rhombohedral Ca2Fe2Ni15 in #166, (0001)-oriented surface / r2SCAN meta-GGA / r2SCAN molecular adsorption energy of H2O -0.74 eV
rhombohedral TaCo in #166, (0001)-oriented surface / r2SCAN meta-GGA / r2SCAN molecular adsorption energy of H2O -1.04 eV
cubic MnZn in #227, (110)-oriented surface / r2SCAN meta-GGA / r2SCAN molecular adsorption energy of H2O -0.46 eV
monoclinic HfZr4N in #15, (100)-oriented surface / r2SCAN meta-GGA / r2SCAN molecular adsorption energy of H2O -1.24 eV
HfTiAl in P63/mmc, (11-20) surface / r2SCAN meta-GGA / r2SCAN molecular adsorption energy of H2O -0.89 eV
Tb3Cu2Ge4 in C2/m, (001) surface / r2SCAN meta-GGA / r2SCAN molecular adsorption energy of H2O -0.98 eV
cubic SrBi3 in #221, (111)-oriented surface / r2SCAN meta-GGA / r2SCAN molecular adsorption energy of H2O -0.69 eV
tetragonal BiIn3Te4 in #139, (001)-oriented surface / r2SCAN meta-GGA / r2SCAN molecular adsorption energy of H2O -0.27 eV
CaCu2Si in P63/mmc, (0001) surface / r2SCAN meta-GGA / r2SCAN molecular adsorption energy of H2O -0.76 eV
orthorhombic V3CrIr4 in #65, (221)-oriented surface / r2SCAN meta-GGA / r2SCAN molecular adsorption energy of H2O -0.91 eV
hexagonal Ru2B3 in #194, (10-10)-oriented surface / r2SCAN meta-GGA / r2SCAN molecular adsorption energy of H2O -0.72 eV
tetragonal Cu3BeS4 in #121, (110)-oriented surface / r2SCAN meta-GGA / r2SCAN molecular adsorption energy of H2O -1.18 eV
tetragonal Mn3Ga2Al2 in #123, (001)-oriented surface / r2SCAN meta-GGA / r2SCAN molecular adsorption energy of H2O -0.36 eV
β-MoGe2 in #139, (001)-oriented surface / r2SCAN meta-GGA / r2SCAN molecular adsorption energy of H2O -0.18 eV
tetragonal Ru4Al3B2 in #123, (110)-oriented surface / r2SCAN meta-GGA / r2SCAN molecular adsorption energy of H2O -0.70 eV
tetragonal BaZn12 in #139, (101)-oriented surface / r2SCAN meta-GGA / r2SCAN molecular adsorption energy of H2O -0.66 eV
LiCu7 in Fm-3m, (111) surface / r2SCAN meta-GGA / r2SCAN molecular adsorption energy of H2O -0.68 eV
TaNb in Cmmm, (001) surface / r2SCAN meta-GGA / r2SCAN molecular adsorption energy of H2O -0.70 eV
orthorhombic FeIr2 in #71, (110)-oriented surface / r2SCAN meta-GGA / r2SCAN molecular adsorption energy of H2O -0.55 eV
La5Te7 in C2/m, (001) surface / r2SCAN meta-GGA / r2SCAN molecular adsorption energy of H2O -1.02 eV
rhombohedral Bi2AsS in #166, (10-17)-oriented surface / r2SCAN meta-GGA / r2SCAN molecular adsorption energy of H2O -0.38 eV
ZrSi2-type HfGe2, (010)-oriented surface / r2SCAN meta-GGA / r2SCAN molecular adsorption energy of H2O -0.52 eV
monoclinic Nd6RhTe5 in #12, (10-1)-oriented surface / r2SCAN meta-GGA / r2SCAN molecular adsorption energy of H2O -0.82 eV
orthorhombic Fe2Ni5Ga in #69, (012)-oriented surface / r2SCAN meta-GGA / r2SCAN molecular adsorption energy of H2O -0.56 eV
cubic ordered Zr0.125Ti0.875N in #225, (100)-oriented surface / r2SCAN meta-GGA / r2SCAN molecular adsorption energy of H2O -0.63 eV
tetragonal Ti2TaMo2 in #139, (001)-oriented surface / r2SCAN meta-GGA / r2SCAN molecular adsorption energy of H2O -0.79 eV
CsCl-type GdCd, (110)-oriented surface / r2SCAN meta-GGA / r2SCAN molecular adsorption energy of H2O -0.81 eV
tetragonal Ta4W2Mo3 in #139, (110)-oriented surface / r2SCAN meta-GGA / r2SCAN molecular adsorption energy of H2O -0.72 eV
TiIrO4 in Cmmm, (010) surface / r2SCAN meta-GGA / r2SCAN molecular adsorption energy of H2O -1.09 eV
orthorhombic PrCuGe2 in #63, (131)-oriented surface / r2SCAN meta-GGA / r2SCAN molecular adsorption energy of H2O -0.80 eV
monoclinic Ti5VC4 in #12, (100)-oriented surface / r2SCAN meta-GGA / r2SCAN molecular adsorption energy of H2O -0.89 eV
cubic Co21Sn2B6 in #225, (111)-oriented surface / r2SCAN meta-GGA / r2SCAN molecular adsorption energy of H2O -0.29 eV